Computed values

crystal, space group, case, theory, remark, result
MnLi5, Cmmm, -, PBEsol+SOC, not the ground state, electronic DOS in a window of about ±0.2 eV centered on the Fermi energy 0.704 states/eV per atom; maximum local spin moment 4.079 μB; magnitude of the largest atomic orbital magnetic moment 0.028 μB
FrCs3Br4, Cmmm, "-2.25% biaxial strain in the (010) plane, other dimensions held", r²SCAN, without LO-TO splitting, highest optical phonon frequency at Γ 91 1/cm
Fe2P-type Pt2Ge, -, -, HISS, -, average volume per atom 15 Å^3/atom
TaTi3S4Se4, P3m1, on the lattice of TaMo3S4Se4, r2SCAN+D3(BJ), -, calculated energy band gap 0.0 eV
RuCo2Ni2, R-3m, +0.8% biaxial strain in the (0001) plane, HISS, doubtful, E_strained − E_unstrained 1.405 meV/atom; average of the two in-plane principal stresses (tension taken as positive) 2.180 GPa
Ti3Al5, P4/mmm, -, r2SCAN+SOC, doubtful: it includes the strain energy of another functional's geometry, ΔEf -0.3 eV per atom
BaWSe4, I4_1/amd, -2% biaxial strain in the (001) plane, PBEsol, without LO-TO splitting, highest optical phonon frequency at Γ 322 1/cm
MgTiAuCu, F-43m, on the lattice of MgTiAuAg, TM, -, electronic DOS in a window of about ±0.2 eV centered on the Fermi energy 0.617 states/eV per atom; ⟨vF⟩ 3.608 10⁵ m/s
Cd2In3AlO8, R-3m, -, GW (G0W0 from r2SCAN), -, calculated energy band gap 2.7 eV
TiGeO4, I-4m2, -1.2% biaxial strain in the (110) plane, optB88-vdW, -, average volume per atom 11 Å^3/atom
MgCd2STe2, P3m1, -, PBEsol+SOC, -, ΔEf -0.6 eV per atom
CrC2, P6/mmm, on the lattice of CrB2, OFR2, -, calculated energy band gap 0.0 eV